Computed values

Q: What does rev-vdW-DF2//r2SCAN+rVV10 give for H2 adsorbed on a full inhibitor layer of trimethoxy(phenyl)silane (bound by SiPh(OMe)3 → SiC9H13O3* + ½ H2; 1.3 per nm²) on clean tungsten (110) surface (supercell area of 1.48 nm²) (remark: r2SCAN+rVV10 missed its lab check on layers' densities and losses; some of the layer's molecules broke further as it was packed)?
A: The ΔE$_{ads}$ for the molecularly adsorbed state (negative = stable) is -0.10 eV.

Task: estimate the transition-state theory on optB88-vdW//r2SCAN+rVV10 result for the reaction Ge2H6 → GeH2(GeH3)* + H* on amorphous HfO$_{2}$ with 6.7×10¹⁴ OH/cm² (1.19 nm² supercell, gas pressure 10 Pa) (remark: r2SCAN+rVV10 missed its lab check on sticking probabilities; one patch of a glass that a learned potential made; other bonds change too; the product can fall back, so it assumes a further step that takes 1 s; the product is barely a minimum; with estimated vibrations).
Answer: log10 of net reaction events per site per second at 150 °C, disregarding competing reactions -22.4, log10 of net reaction events per site per second at 250 °C, disregarding competing reactions -20.6, log10 of net reaction events per site per second at 350 °C, disregarding competing reactions -19.4 and log10 of net reaction events per site per second at 450 °C, disregarding competing reactions -18.5

Task: estimate the transition-state theory on optB88-vdW//r2SCAN+rVV10 result for HfCl4 adsorbed on a full inhibitor layer of butanethiol (bound by BuSH + OH* → C4H9S* + H2O; 3.8 per nm²) on non-crystalline RuO$_{2}$ skin on Ru(0001) carrying 3.8 OH groups per nm² (native oxide of ruthenium, modelled) (supercell area of 1.57 nm²) (remark: not checked against measurements; its electronic state is in doubt; one patch of a glass that a learned potential made; with estimated vibrations).
Answer: Arrhenius activation energy E$_{a}$,des for desorption of the intact molecule, T = 250 °C 1.22 eV, decadic logarithm of the molecular desorption rate constant in s⁻¹ at 150 °C 4.2, decadic logarithm of the molecular desorption rate constant in s⁻¹ at 250 °C 7.0 and decadic logarithm of the molecular desorption rate constant in s⁻¹ at 350 °C 8.9

Q: What does HSE06-D3(BJ)//r2SCAN+rVV10 give for the reaction O-H* + Hf(MeCp)2Me(OMe) → O-Hf(MeCp)2(OMe)* + CH4 (Hf(MeCp)2Me(OMe) = methoxo(methyl)bis(methylcyclopentadienyl)hafnium) on OH-functionalized 4H-SiC(0001) with one group on each top-layer Si atom (supercell area of 0.98 nm²) (remark: r2SCAN+rVV10 missed its lab check on barriers; on the hexagonally stacked one of this polytype's two terraces; the saddle may be that of another motion)?
A: The activation energy from the adsorbed state is 1.25 eV and the apparent activation energy relative to the separated reactants is 0.37 eV.

Task: estimate the optB88-vdW//r2SCAN+rVV10 result for the reaction Si3H8 → SiH2(SiH3)* + SiH3* on p(2×2) asymmetric-dimer structure of clean Si$_{0.5}$Ge$_{0.5}$(100) (supercell area of 1.22 nm²) (remark: r2SCAN+rVV10 missed its lab check on barriers; a higher saddle may lie on the way; a lower path may exist; an unconfirmed saddle; one random arrangement of the alloy).
Answer: activation energy from the adsorbed state 0.43 eV and apparent activation energy relative to the separated reactants -0.41 eV

Q: What does ωB97M-V//r2SCAN+rVV10 give for HfCl4 adsorbed on a full inhibitor layer of (3-aminopropyl)triethoxysilane (bound by APTES → SiC9H22NO3* + H*; 1.7 per nm²) on amorphous Si3N4 with 4.3 NH2 and 4.3 NH per nm² (1.16 nm² cell) (remark: not checked against measurements; one patch of a glass that a learned potential made; the reference layer relaxed to a lower form; the slab has a lower form)?
A: The ΔE$_{ads}$ for the molecularly adsorbed state (negative = stable) is -1.95 eV.

Q: What does transition-state theory on rev-vdW-DF2//r2SCAN+rVV10 give for the reaction LaCp3 → C15H14La* + H* (by C-H scission, on the surface's metal atoms; LaCp3 = tris(cyclopentadienyl)lanthanum) at a full inhibitor layer of aniline (bound by aniline → C6H6N* + ½ H2; 4.5 per nm²), less one molecule per cell, on clean TiN (100) facet (1.78 nm² supercell, gas pressure 10 Pa) (remark: not checked against measurements; assumes that the H is carried off; other bonds change too; with estimated vibrations)?
A: The log10 of net reaction events per site per second at 150 °C, disregarding competing reactions is -3.2, the log10 of net reaction events per site per second at 250 °C, disregarding competing reactions is -2.8 and the log10 of net reaction events per site per second at 350 °C, disregarding competing reactions is -2.5.

Q: What does transition-state theory on rev-vdW-DF2//r2SCAN+rVV10 (no better than guessing on published processes) give for the initial uptake of MoO2Cl2 with no inhibitor on θ-TaN(0001), with a full layer of NH in the places of the next N versus amorphous HfO2 with 6.7 OH per nm² (P$_{prec}$ = 10 Pa) (remark: this method missed its lab check on sticking probabilities; first steps on ideal surfaces, not a film's selectivity; one patch of a glass that a learned potential made; this approach missed its lab check on selectivity)?
A: The log10 uptake-rate selectivity of NH-covered TaN over HfO$_{2}$ at 250 °C is -7.8, the log10 uptake-rate selectivity of NH-covered TaN over HfO$_{2}$ at 400 °C is -7.0 and the log10 uptake-rate selectivity of NH-covered TaN over HfO$_{2}$ at 550 °C is -6.1.

Task: estimate the r2SCAN+rVV10 result for the reaction [C5H7O2]* + Ru(tmm)(CO)3 → [C5H7O2]Ru(tmm)(CO)2* + CO (Ru(tmm)(CO)3 = tricarbonyl(trimethylenemethane)ruthenium) at a full inhibitor layer of acetylacetone (enol) (bound by Hacac → C5H7O2* + ½ H2; 2.5 per nm²), less one molecule per cell, on clean ruthenium (0001) surface (supercell area of 1.57 nm²) (remark: not checked against measurements; a higher saddle may lie on the way; the top may be a constrained point on the way into the layer).
Answer: apparent activation energy relative to the separated reactants -0.22 eV

Q: What does transition-state theory on rev-vdW-DF2//r2SCAN+rVV10 give for the reaction Ru(acac)2(CO)2 → Ru(acac)2(CO)* + CO (Ru(acac)2(CO)2 = bis(acetylacetonato)dicarbonylruthenium) on hydroxylated monoclinic ZrO$_{2}$($\bar{1}$11) with 4.5 bridging OH nm⁻² (1.33 nm² supercell, gas pressure 10 Pa) (remark: this method missed its lab check on sticking probabilities; crowded by its periodic images; includes a rearrangement of the surface; the adsorbed molecule has a nearly broken bond; with estimated vibrations)?
A: The log10 of net reaction events per site per second at 150 °C, disregarding competing reactions is -17.3, the log10 of net reaction events per site per second at 250 °C, disregarding competing reactions is -13.6, the log10 of net reaction events per site per second at 350 °C, disregarding competing reactions is -12.0 and the log10 of net reaction events per site per second at 450 °C, disregarding competing reactions is -10.8.

Q: What does transition-state theory on r2SCAN+rVV10 give for the reaction [C4H9O3P]H* + Hf(NMe2)4 → [C4H9O3P]Hf(NMe2)3* + HNMe2 (Hf(NMe2)4 = tetrakis(dimethylamido)hafnium) at a full inhibitor layer of butylphosphonic acid (bound by BuPO3H2 → PC4H10O3* + ½ H2; 4.8 per nm²), less one molecule per cell, on clean platinum (111) surface (1.67 nm² supercell, gas pressure 10 Pa) (remark: not checked against measurements; an upper limit; the reference layer relaxed to a lower form; with estimated vibrations)?
A: The log10 of net reaction events per site per second at 150 °C, disregarding competing reactions is 4.1, the log10 of net reaction events per site per second at 250 °C, disregarding competing reactions is 4.1 and the log10 of net reaction events per site per second at 350 °C, disregarding competing reactions is 4.0.

Q: What does transition-state theory on optB88-vdW//r2SCAN+rVV10 give for the reaction C8H10N* + H2 → PhNMe2 + H* at a full inhibitor layer of N,N-dimethylaniline (bound by PhNMe2 → C8H10N* + ½ H2; 2.0 per nm²) on clean molybdenum (110) surface (1.54 nm² supercell, gas pressure 10 Pa) (remark: r2SCAN+rVV10 missed its lab check on layers' densities and losses; the loss may only thin the layer)?
A: The log10 of net reaction events per site per second at 150 °C, disregarding competing reactions is -18.2, the log10 of net reaction events per site per second at 250 °C, disregarding competing reactions is -10.9, the log10 of net reaction events per site per second at 350 °C, disregarding competing reactions is -7.1 and the log10 of net reaction events per site per second at 450 °C, disregarding competing reactions is -4.9.